Compound  Symmetry  Case  Theory  Workfunction [eV]  experiment
fcc nickel(001) slab  -  6.9 Å thick  PBEsol  5.03  work function = 5.22 eV ((001) face)
TiSnSe4  C2/m  isolated sheet, 1-layer-thick film  PBE+D3(BJ)  5.71  -
B20 manganese monogermanide(001) slab  -  4.7 Å thick  LDA  4.66  -
CrGeTe2(001) slab  Pnnm  6.1 Å thick  PBE  4.51  -